DFT results

- AgSnGaF6 (P312), -2% biaxial strain in the (11-20) plane: r2SCAN meta-GGA total energy per atom referenced to zero strain -0.886 meV/atom, direction-averaged in-plane stress σip (positive for tension) 0.306 GPa
- ordered Mg0.5Zn0.5O (Cmmm), +1% biaxial strain in the (001) plane: WC total energy per atom referenced to zero strain 0.998 meV/atom, direction-averaged in-plane stress σip (positive for tension) 1.236 GPa
- MgZnSeTe (R3m), +1.6% biaxial strain in the (0001) plane: SevenNet-l3i5 (machine-learned potential) total energy per atom referenced to zero strain 4.066 meV/atom, direction-averaged in-plane stress σip (positive for tension) 1.397 GPa
- Rb2TeO3 (P321), -1.5% biaxial strain in the (0001) plane: r2SCAN meta-GGA total energy per atom referenced to zero strain 1.933 meV/atom, direction-averaged in-plane stress σip (positive for tension) -0.907 GPa